With RPBE on rescaled rev-vdW-DF2 geometries, we obtain for substitutional Zr at a lattice site 2.3 Å below the stepped Ru(10-15) surface (remark: the same calculation in rev-vdW-DF2 missed its lab check on pure metals) a reaction energy ΔE for host + Zr(s) → Zr-substituted host + Ru(s) of -0.79 eV and an E_seg (vs. equivalent site 3.9 Å deep, negative when this site is preferred) of -0.20 eV.
With r2SCAN+rVV10 on rescaled rev-vdW-DF2 geometries, we obtain for the Si-terminated (021) surface of C49-TiSi2 containing one Sn-on-Ti point defect at a depth of 1.0 Å (axes a < c < b, Sn relaxes off the site) (remark: the same calculation in rev-vdW-DF2 missed its lab check on pure metals; the real surface would probably be partly covered by its own adatoms; metastable, as the impurity lies lower away from the site) an E_f(Sn_Ti) with μ_Sn from solid α-Sn and μ_Ti from solid Ti of 2.45 eV.